Simulation summary

DFT-r2SCAN gives a neutral Al-site vacancy in hexagonal manganese aluminum tin carbide (Mn4AlSnC2) [P-6m2, hexagonal] (32-atom supercell, referenced to the pure elements) (remark: not the ground state) a ΔE_f of 2.2 eV.
DFT-r2SCAN predicts that the (010) surface plane of orthorhombic Ta-Mo-Rh compound Ta3Mo2Rh [Cmmm, orthorhombic] (t_film = 20.1 Å) has an avg. NN distance r_NN of 2.727 Å, a vertical distance between the film's topmost and bottommost nuclei of 17.85 Å and a closest atom–atom distance of 2.678 Å.
rMS-RPBEl gives monoclinic Pt2SnGeSe2 [P21, monoclinic] a calculated energy gap of 0.2 eV.
GAM gives the (010) surface plane of orthorhombic RbAu2PSe4 [I222, orthorhombic] (t_film = 4.0 Å) (remark: doubtful: it includes the strain energy of another functional's geometry) a specific surface energy of 0.1 J m⁻².